We ran HSE06 on Au<sub>2</sub>Cr in I4/mmm and found that its calculated band gap is 0.00 eV.

When La3Pt2Ge2 in Immm is calculated with HSE03+SOC, the calculated band gap is 0.00 eV.

When IrGe<sub>4</sub> in P3<sub>1</sub>21 (-1% strain applied along the [11-20] axis) is calculated with r2SCAN, the calculated band gap is 0.00 eV.

When Mn<sub>2</sub>CaCs<sub>2</sub>Te<sub>4</sub> in C2/m (ε<sub>biax</sub> = +1.6% in the (010) plane) is calculated with HSE06, the calculated band gap is 2.80 eV.

We ran PBEsol on VTaSr<sub>4</sub>N<sub>2</sub>O<sub>6</sub> in Amm2 and found that its calculated band gap is 1.06 eV.

We ran HSE06 on FeS<sub>2</sub>I in C2/m and found that its calculated band gap is 0.00 eV.

When Ba3SrTa2O9 in P63/m (+0.8% biaxial strain in the (0001) plane) is calculated with r2SCAN, the calculated band gap is 4.57 eV.

When CdCu<sub>2</sub>Sr<sub>2</sub>O<sub>2</sub>Se<sub>2</sub> in I4/mmm (at the lattice parameters of Sr<sub>2</sub>Cu<sub>2</sub>ZnO<sub>2</sub>Se<sub>2</sub>) is calculated with PBEsol, the calculated band gap is 0.00 eV.